Computed values

Li$_{3}$NdEr$_{2}$Se$_{6}$ (space group No. 12) was studied in r2SCAN (remark: 4f levels left out), where its energy above the convex hull equals 4 meV atom⁻¹ and its mass per unit volume equals 5.75 g/cm3.